First-principles data

We ran HSE06 (relaxed in HSE06) on the F dopant at the O site of amorphous Ga-Zn-O with cation ratio Ga:Zn = 2:1 (on a threefold-coordinated O site with Ga (1.80, 1.84 Å) and Zn (2.13 Å) neighbors in the pristine host) (remark: a learned potential made the glass; not checked against measurements; one site in one model) and found that its Fermi level, counted upwards from the conduction band minimum, at which the ion takes two electrons and parts into a neutral O vacancy and a distant ion (charge +1) is -0.11 eV.
When F on O's site in amorphous In-Ga-Zn oxide (In:Ga:Zn = 1:3:2) (mean over sites) is calculated with hybrid DFT (HSE06) (remark: a learned potential made the glass; not checked against measurements), the Fermi level, counted upwards from the conduction band minimum, at which the ion takes two electrons and parts into a neutral O vacancy and a distant ion (charge +1) is 0.22 eV.
We ran HSE06 (relaxed in HSE06) on one F atom replacing one O atom in a-InGaZnO$_{4}$ (O site, d(O–Zn) = 1.92, 1.95, 2.22 Å and d(O–In) = 2.09 Å in the defect-free cell) (remark: a learned potential made the glass; not checked against measurements; one site in one model) and found that its Fermi level, counted upwards from the conduction band minimum, at which the ion takes two electrons and parts into a neutral O vacancy and a distant ion (charge +1) is 0.40 eV.